{"formula": "orthorhombic AgCoF4", "sg": "Cmmm", "case": "(0 1 0) surface plane, 14.5 Å film", "xc": "r²SCAN+rVV10", "remark": "not the ground state", "E_vac − E_VBM [eV]": 7.46}
{"formula": "tetragonal Al4Ba2Ga3Zn", "sg": "P-4m2", "xc": "DFT-PBEsol", "density of states within about 0.4 eV of the Fermi energy [states/eV per atom]": 0.297}
{"formula": "Ti2TaMo3", "sg": "P3m1", "xc": "DFT-PBEsol", "compression modulus [GPa]": 208}
{"formula": "tetragonal Ga3PdSc4", "sg": "P4/mmm", "case": "(1 1 0) surface plane, 4.7 Å film", "xc": "DFT-r2SCAN", "density of states within about 0.2 eV of the Fermi energy [states/eV per atom]": 1.139}
{"formula": "double perovskite AgAuCl6Cs2", "sg": "I4/mmm", "xc": "DFT-r2SCAN", "lattice parameter a [Å]": 7.282, "unit-cell edge length c [Å]": 11.16, "density ρ [g/cm3]": 4.396, "average distance from each atom to its closest neighbor [Å]": 2.622, "mean nearest-neighbour (NN) separation for chlorine [Å]": 2.359, "experiment": "a = 7.38, c = 11.01 Å (tetragonal perovskite superlattice)"}
{"formula": "tetragonal NTiV", "sg": "P4/nmm", "case": "(1 0 0) surface plane, 4.5 Å film", "xc": "rVV10", "remark": "doubtful: it includes the strain energy of another functional's geometry", "γ_surf [J m⁻²]": 2.91}
{"formula": "tetragonal Ru3Sc4Si", "sg": "P4/mmm", "case": "(1 1 0) surface plane, 4.6 Å film", "xc": "SevenNet-l3i5 (machine-learned potential)", "γ_surf [J m⁻²]": 1.32}
{"formula": "rhombohedral Al4AuCa4Ge4Pd3", "sg": "R3m", "xc": "PET-MAD-S 1.6 (machine-learned potential)", "cell volume per atom [Å^3/atom]": 21.0}
{"formula": "rutile nickelous fluoride", "case": "point defect Cl_{F}, 1 in 16", "xc": "DFT-HSE06", "substitutional energy [eV]": 2.66}
{"formula": "hexagonal As4Ca3P2Sr3", "sg": "P-62m", "case": "neutral point defect Ca_{Sr}, 36-atom cell, from the pure elements", "xc": "DFT-HSE06", "remark": "doubtful: it includes the strain energy of another functional's geometry", "E_form [eV]": 0.02}
{"formula": "rhombohedral Te8VZr3", "sg": "R-3m", "case": "nanosheet, 1 layer", "xc": "HISS", "density of states within about 0.2 eV of the Fermi energy [states/eV per atom]": 0.159, "spin polarization P close to the Fermi level [%]": 16.46, "maximum site-projected spin moment [Bohr magnetons]": 2.095}
{"formula": "Zn6SSe2Te3", "sg": "P3m1", "case": "neutral Zn vacancy (site 1 of 6), 36-atom cell, from the pure elements", "xc": "DFT-r2SCAN", "E_form [eV]": 2.49}
{"formula": "CrB-type scandium monosilicide", "case": "point defect Ta_{Sc}, 1 in 14", "xc": "DFT-HSE06", "substitutional energy [eV]": 0.87}
{"formula": "monoclinic CsSe3Te", "sg": "P2_1/c", "case": "(0 0 1) surface plane, 6.5 Å film", "xc": "HISS", "electron affinity χ [eV]": 3.17}
{"formula": "orthorhombic AuLa2", "sg": "Pnma", "case": "point defect Ag_{Au}, 1 in 8", "xc": "HISS", "density of states within about 0.4 eV of the Fermi energy [states/eV per atom]": 0.722}
{"formula": "HfNbTi2O8", "sg": "Pmm2", "case": "neutral O vacancy (site 6 of 8), 24-atom cell", "xc": "DFT-HSE06", "density of states within about 0.4 eV of the Fermi energy [states/eV per atom]": 0.228}
{"formula": "monoclinic ordered BeSiAs1.5P0.5", "sg": "C2", "xc": "GAM", "compression modulus [GPa]": 77}
{"formula": "tetragonal dimagnesium silicide (Mg2Si)", "sg": "P4/nmm", "case": "(1 0 0) surface plane, 10.3 Å film", "xc": "DFT-r2SCAN", "γ_surf [J m⁻²]": 0.86}
{"formula": "hexagonal Cr3Nb2Si", "sg": "P6_3/mmc", "case": "neutral point defect V_{Nb}, 36-atom cell", "xc": "DFT-HSE06", "density of states within about 0.4 eV of the Fermi energy [states/eV per atom]": 0.458}
{"formula": "cubic LaRu4Y", "sg": "F-43m", "case": "neutral point defect Ru_{Y}, 24-atom cell", "xc": "DFT-HSE06", "density of states within about 0.4 eV of the Fermi energy [states/eV per atom]": 0.988}
{"formula": "orthorhombic MoTa2Ti", "sg": "Immm", "case": "(0 1 0) surface plane, 9.2 Å film", "xc": "r²SCAN+SOC", "γ_surf [J m⁻²]": 2.41}
{"formula": "rhombohedral trinickel disulphide (Ni3S2)", "sg": "R32", "case": "(0001) surface plane, 4.7 Å film", "xc": "r²SCAN+rVV10", "density of states within about 0.2 eV of the Fermi energy [states/eV per atom]": 1.160}
{"formula": "Nb3WCo2", "sg": "P4/mmm", "xc": "HSEsol", "net spin moment [μB per atom]": 0.57}
{"formula": "orthorhombic germanium(IV) oxide (GeO2)", "sg": "Pna2_1", "case": "neutral point defect H_{i}, 24-atom cell", "xc": "DFT-r2SCAN", "largest displacement magnitude among host-lattice atoms [Å]": 0.245}